Computed values

| crystal | system | theory | remark | result |
|---|---|---|---|---|
| neutral Ge atom interacting with a neutral Ag atom in vacuum | state: lowest found, energy reference: free atoms | scalar-relativistic CCSD(T) | not checked against measurements | interaction energy (0.8 Å apart) 429.0 eV; interaction energy (0.9 Å apart) 270.7 eV; interaction energy (1 Å apart) 169.9 eV; interaction energy (1.1 Å apart) 104.8 eV; interaction energy (1.2 Å apart) 64.76 eV; interaction energy (1.3 Å apart) 40.22 eV |
| gas-phase electron-impact dissociative ionization W(N₂) + e⁻ → N₂⁺ + W + 2e⁻ | - | PBE0-D3(BJ)//ωB97X-D3(BJ) | not checked against measurements; includes a large, rough spin-orbit shift; a ground state's spin is unsure | thermochemical threshold energy at 0 K 16.26 eV |
| gas-phase reaction Hf(MeCp)(NMe2)3 → Hf(MeCp)H(NMe2)2 + MeN=CH2 | - | r2SCAN-D4//PBE0-D3(BJ) | not checked against measurements | activation enthalpy at 298 K (one step) 193.4 kJ/mol |
| gas-phase silyl group transfer between AlH(CH₃)₂ and SiH₄ producing AlH(SiH₃)(CH₃) and CH₄ | - | PBE0-D3(BJ)//ωB97X-D3(BJ) | not checked against measurements | activation enthalpy at 298 K (from separated reactants, singlet path) 102.7 kJ/mol |